Formula	Theory	Remark	Result
AlCl₃(ads) → AlCl₂(ads) + Cl(ads) on Al-terminated Al₃Ta(110)	optB88-vdW//rev-vdW-DF2	the same calculation in rev-vdW-DF2 missed its lab check	intrinsic activation energy of the surface step, from the adsorbed reactant 0.54 eV; transition-state energy referenced to the vapour-phase reactant -1.77 eV
the reaction CH3C(CH2)CH3* → CH3C(CH)CH3* + H* on Mo/N-terminated β-Mo2N(001)	optB88-vdW//rev-vdW-DF2	the same calculation in rev-vdW-DF2 missed its lab check	intrinsic activation energy of the surface step, from the adsorbed reactant 0.63 eV; transition-state energy referenced to the vapour-phase reactant -0.81 eV
surface reaction CC(C)O_ads → CCO_ads + C_ads over Mo(321)	r2SCAN+rVV10//rev-vdW-DF2	the same calculation in rev-vdW-DF2 missed its lab check	intrinsic activation energy of the surface step, from the adsorbed reactant 1.06 eV
reaction AlH(Cp)* → Al(Cp)* + H* on Al-terminated θ-CuAl2(001)	optB88-vdW//rev-vdW-DF2	the same calculation in rev-vdW-DF2 missed its lab check	intrinsic activation energy of the surface step, from the adsorbed reactant 0.24 eV